DFT results

PtSn2S5Se, neutral S-site vacancy (VS) (site 3 of 5) in a sheet, 27-atom cell / EV93 (remark: doubtful) / ionization energy: 5.1 eV
VTiO4 (Pmma), (110)-oriented surface, 4.0 Å film / HSE06 hybrid DFT (remark: doubtful) / ionization energy: 5.0 eV
ZrBaN2, thin (100)-oriented layer, about 10 Å thick / HSE06 hybrid DFT / ionization energy: 3.2 eV
HfMgAs2 (R-3m), (11-20)-oriented surface, 7.6 Å film / MS1 / ionization energy: 4.5 eV
BiPtS (P2_13), (001)-oriented surface, 6.3 Å film / DFT-LDA / ionization energy: 4.8 eV
ScSeCl (Pmmn), nanosheet, 2 layers / rVV10 / ionization energy: 6.1 eV
SnSrS2 (Cm), (010)-oriented surface, 8.8 Å film / HSE06 hybrid DFT / ionization energy: 3.8 eV
Pb3SeTe2 (P4/nmm), (100)-oriented surface, 11.3 Å film / SCAN+rVV10 / ionization energy: 4.9 eV
ZnSrCl4 (I4_1/a), (001)-oriented surface, 3.6 Å film / r2SCAN meta-GGA / ionization energy: 7.8 eV
ordered HfS0.2Se1.8 (Cm), nanosheet, 1 layer / vdW-DF / ionization energy: 5.7 eV
ZnAl4As4Se (R3m), (11-20) surface, 6.0 Å film / sX-LDA / ionization energy: 5.8 eV
CsGaBiH (P3m1), (11-20) surface, 11.3 Å film / AM05 / ionization energy: 3.3 eV
ordered GaP0.5Sb0.5 (I-42d), (110)-oriented surface, 16.3 Å film / DFT-LDA / ionization energy: 5.1 eV
MgCN2 (Pnma), (010)-oriented surface, 6.5 Å film / r2SCAN+rVV10 / ionization energy: 6.0 eV
MgPb2S2Se (P3m1), (11-20) surface, 8.1 Å film / HSE06 hybrid DFT / ionization energy: 5.4 eV
Ag2SrGeS4 (I222), (001)-oriented surface, 3.8 Å film / mBEEF / ionization energy: 5.9 eV